First-principles data

DFT (r2SCAN) run on orthorhombic LaTaO₄(0 1 0) slab, O-terminated, with La beneath, from the bulk band edges finished: ionization potential = 6.45 eV
DFT (r2SCAN) run on ordered Hf₀.₅Ti₀.₅O₂(-1 1 1) slab (#2), O-terminated, with O and O beneath, from the bulk band edges finished: ionization potential = 7.79 eV
hybrid DFT (HSE06) run on K₃BP₂(1 1 0) slab (#15), KP-terminated, with K beneath, from the bulk band edges finished: ionization potential = 3.34 eV
r2SCAN+rVV10 run on NaInI4 (P21/c), (001) surface, ending in I over I and Na, from the bulk band edges finished: ionization potential = 6.49 eV
DFT (r2SCAN) run on BaLaAlO₄(0 0 1) slab (#19), La-terminated, with O beneath, from the bulk band edges finished: ionization potential = 4.47 eV
r2SCAN+rVV10 run on CdZnSn₂As₄(0 0 1) slab (#82), terminated by half a layer of As, with ZnSn beneath, from the bulk band edges finished: ionization potential = 5.11 eV
r2SCAN+rVV10 run on Y₅GaS₉(0 1 0) slab (#2), Y-terminated, with Ga beneath, from the bulk band edges finished: ionization potential = 4.86 eV
r2SCAN+rVV10 run on CuSb₆O₈(SO₄)₂(0 1 0) slab (#2), terminated by 2 O, with Sb beneath, from the bulk band edges finished: ionization potential = 6.88 eV
r2SCAN+U run on Na₂Ni(SeO₄)₂·2H₂O(0 0 1) slab (#2), O₂H-terminated, with H beneath, from the bulk band edges finished: ionization potential = 7.53 eV
DFT (r2SCAN) run on BaCoN₃(0 0 1) slab (#12), N-terminated, with N and Ba beneath, from the bulk band edges finished: ionization potential = 4.28 eV
hybrid DFT (HSE06) run on Sc₂(SeO₃)(SeO₄)(TeO₃) (#14), (1 0 -1) surface, terminated by half a layer of O, with O, O, half a layer of O, 2 O, SeTe, O, Sc₂O₂, Se₂O₂, Sc₂O₂, O, SeTe, 2 O and 2 O beneath, from the bulk band edges finished: ionization potential = 8.46 eV
DFT (r2SCAN) run on Cu₂CdSiTeS₃(1 1 -1) slab (#8), terminated by half a layer of Cd, with S beneath, from the bulk band edges finished: ionization potential = 5.10 eV
DFT (r2SCAN) run on paratellurite (TeO₂), (0 0 1) surface, O-terminated, with Te beneath, from the bulk band edges finished: ionization potential = 6.19 eV
DFT (r2SCAN) run on Cu₂WO₄(0 1 0) slab (#2), terminated by half a layer of O, with half a layer of O and CuW beneath, from the bulk band edges finished: ionization potential = 5.99 eV
DFT (r2SCAN) run on SrRh2O4 (Pmmn), (001) surface, ending in half a plane of O over half a plane of Rh, Sr, half a plane of O and 4 O, from the bulk band edges finished: ionization potential = 5.31 eV
r2SCAN+rVV10 run on ordered MoSe₁.₅S₀.₅(0001) slab (#187), S-terminated, with Mo beneath, from the bulk band edges finished: ionization potential = 5.34 eV